HISS gives Rb2AgBiCl6 (I4/m) a calculated E_g^dir of 4.536 eV.